ordered In₀.₆Al₀.₄As₀.₆P₀.₄ (No. 8) | DFT-HSE06 | formation enthalpy -0.5 eV per atom
SrMgSn₃ (No. 119) | DFT-PBEsol | formation enthalpy -0.4 eV per atom
YFe₂SiP (No. 107) | DFT-PBEsol | formation enthalpy -1.0 eV per atom
AgCuAl₂S₄ (No. 121) | LAK (remark: doubtful: it includes the strain energy of another functional's geometry) | formation enthalpy -1.0 eV per atom
Ag₂Au₃Zn (No. 123) | DFT (LDA) | formation enthalpy -0.1 eV per atom
Ti₃WAl₂ (No. 123) | r²SCAN+SOC | formation enthalpy -0.3 eV per atom
CsRb2InBr3Cl (Pm) | DFT-PBEsol | formation enthalpy -1.6 eV per atom
TlGa₂AlAs₄ (No. 121) | PET-OMAD-S (machine-learned potential) | formation enthalpy -0.2 eV per atom
Hf₂SnNbO₈ (No. 35) | DFT-PBEsol | formation enthalpy -2.8 eV per atom
CdZn3S2Se2 (Amm2) | DFT-PBEsol | formation enthalpy -0.7 eV per atom
HfTi3Sn8 (P422) | optPBE-vdW | formation enthalpy -0.2 eV per atom
Cu₂AuAg₆Sn₃ (No. 12) | DFT-PBEsol | formation enthalpy 0.0 eV per atom
Mg₂Y₃In (No. 164) | PET-OMAD-S (machine-learned potential) | formation enthalpy -0.3 eV per atom
kesterite-type Cu₂ZnSnSe₄ | DFT (LDA) | formation enthalpy -0.4 eV per atom; vs expt.: formation enthalpy -391.91 kJ/mol (298 K, calorimetry from elements)
NbVW2 (F-43m) | DFT-HSE06 | formation enthalpy 0.0 eV per atom
PdAgO₂ (No. 194) | DFT-HSE06 | formation enthalpy -0.1 eV per atom